Task: estimate the WC result for TaNbN2(100) [Imm2] (8.8 Å film) (remark: doubtful: it includes the strain energy of another functional's geometry).
Answer: E_surf 3.5 J/m2

Q: What does LDA give for a free-standing 2D crystal of 1T-tin(IV) selenide (5 layers)?
A: The theoretical Eg is 0.4 eV.
Experimentally, bulk SnSe2 (P-3m1) has a band gap of 1.02 eV.